Calculated properties

tetragonal SnGeO$_{2}$ (P4mm); rVV10; calculated density: 5.517 g/cm^3; average nearest-neighbour interatomic distance: 2.161 angstrom; average bond length from Sn to its 4 closest atoms: 2.245 angstrom; average bond length from Ge to its 4 closest atoms: 2.133 angstrom